DFT results

crystal; system; theory; remark; thermochemical onset at 0 K [eV]
gas-phase EI fragmentation ZrCl3I + e⁻ → [ZrCl3]⁺ + I + 2e⁻; -; CCSD(T)//ωB97X-D3(BJ); not checked against measurements; 11.25
gas-phase ion-pair formation e⁻ + Ru(chd) → Ru⁻ + chd⁺ + e⁻; chd: 1,3-cyclohexadiene; ωB97M-V//ωB97X-D3(BJ); "not checked against measurements; unsure, as CCSD(T) disagrees; an atom's spin-orbit lowering may be too small"; 9.24
MoF3(NH2) + F⁻ channel of DEA to gaseous MoF4(NH2); -; PBE0-D3(BJ)//ωB97X-D3(BJ); not checked against measurements; 1.30
gas-phase dissociative electron attachment e⁻ + ScCl2(SMe) → ScCl(SMe)⁻ + Cl; -; CCSD(T)//ωB97X-D3(BJ); "not checked against measurements; spin-contaminated"; 4.06
gas-phase negative ion formation via e⁻ + PFBr2 → PBr2⁻ + F; -; r2SCAN-D4//ωB97X-D3(BJ); not checked against measurements; 3.18
the gas-phase ion-pair formation e⁻ + Si2H3 → SiH2Si⁺ + H⁻ + e⁻; parent molecule: disilenyl radical; r2SCAN-D4//ωB97X-D3(BJ); not checked against measurements; 10.03
gas-phase dissociative electron attachment e⁻ + SbCl2(OEt) → SbCl(OEt)⁻ + Cl; -; PBE0-D3(BJ)//ωB97X-D3(BJ); not checked against measurements; 2.09
the gas-phase dissociative ionization e⁻ + SnH3(CF3) → SnH3⁺ + CF3 + 2 e⁻; -; CCSD(T)//ωB97X-D3(BJ); not checked against measurements; 10.50
gas-phase ion-pair dissociation e⁻ + CH4 → CH3⁺ + H⁻ + e⁻; -; r2SCAN-D4//ωB97X-D3(BJ); not checked against measurements; 13.73
the gas-phase dissociative ionization e⁻ + TeHI → TeI + H⁺ + 2 e⁻; -; ωB97M-V//ωB97X-D3(BJ); not checked against measurements; 15.95
the gas-phase dissociative electron attachment e⁻ + FCN → CN⁻ + F; parent molecule: cyanogen fluoride; r2SCAN-D4//ωB97X-D3(BJ); not checked against measurements; 1.51
electron-impact cracking of SnH3(NiPr2) gas to SnH3⁺ + NiPr2 + 2e⁻; -; ωB97M-V//ωB97X-D3(BJ); not checked against measurements; 10.06